We ran r²SCAN+rVV10 on the reaction Ge-H* + AsH3 → Ge-AsH2* + H2 on Si₀.₅Ge₀.₅(100)(2×1) at 1 ML H coverage (one H on each dimer atom) (A = 1.22 nm² per cell) (remark: one random arrangement of the alloy) and found that its final-state (FS) bond length of the new As–Ge bond is 2.44 Å.